Computed values

1. PtPdSi2 (100) (space group Pmn21), 5.3 Å thin film: AM05 DOS within ~0.2 eV of E_F 0.415 states/eV per atom
2. TaSnSe4 (space group C2/m), 2D form, number of layers: 1: PBE+D3(BJ) DOS within ~0.2 eV of E_F 0.280 states/eV per atom
3. NbZrCN (110) (space group P4/mmm), 6.7 Å thin film: PBE DOS within ~0.2 eV of E_F 0.418 states/eV per atom
4. ordered W0.6Mo0.4 (110) (space group C2/m), 4.2 Å thin film: PBE+rVV10L DOS within ~0.2 eV of E_F 1.024 states/eV per atom
5. HfNbC2 (110) (space group P4/mmm), 9.1 Å thin film: LDA DOS within ~0.2 eV of E_F 0.240 states/eV per atom
6. Sc3RuC4 (space group Immm): LDA DOS within ~0.2 eV of E_F 0.359 states/eV per atom
7. FeCoNi (space group Imm2), (010) surface, 8.7 Å film: LDA (remark: doubtful) DOS within ~0.2 eV of E_F 1.300 states/eV per atom
8. RuIr (space group R-3m): revPBE DOS within ~0.2 eV of E_F 0.934 states/eV per atom, Fermi-surface average of v_F 6.783 10⁵ m/s